Simulation summary

Compound, Space group, Functional, Result
(ClOF3)2(Cl2), #2, HSE06 hybrid DFT, computed direct gap Eg^dir 3.37 eV
RbGaS3, #14, HSE06 hybrid DFT, computed direct gap Eg^dir 3.55 eV
Tl2Ag2ZrS4, #21, HSE06 hybrid DFT, computed direct gap Eg^dir 2.80 eV
LiAcSiS4, #144, HSEsol, computed direct gap Eg^dir 3.67 eV; theoretical density 4.12 g/cm^3; decomposition energy ΔEd (compound minus competing phases) 27 meV per atom
AlTi3N5, Cm, HSE06 hybrid DFT, computed direct gap Eg^dir 2.61 eV
Mg2H(BH4)3, R32, HSE06 hybrid DFT, computed direct gap Eg^dir 7.28 eV
CsReCl4, C2/c, r2SCAN+rVV10, computed direct gap Eg^dir 1.98 eV
Li2HgO2, #139, HSE06 hybrid DFT, computed direct gap Eg^dir 4.59 eV; theoretical density 5.79 g/cm^3